In1 N2 Sc1 in Cmmm, No. 65 was studied in DFT-PBEsol (remark: without LO-TO splitting), where its top optical phonon equals 570 cm-1.

La1 Lu1 O3 in P3m1, No. 156 ((0001) biaxial strain, ε = -0.75%) was studied in GW (G0W0 from PBE) (remark: doubtful: the result may have an error that comes from the set-up or the analysis), where its calculated smallest direct gap equals 5.125 eV. When unstrained La1 Lu1 O3 (perovskite, Pnma) is measured, the optical gap is 5.6 eV.